UOs₂Si₂ (space group I4/mmm), (112) facet / r2SCAN / E_vac − EF 4.24 eV
Cs₂Pd₃Hg₄Bi (space group R3̄m), (0001) facet / r2SCAN / E_vac − EF 1.16 eV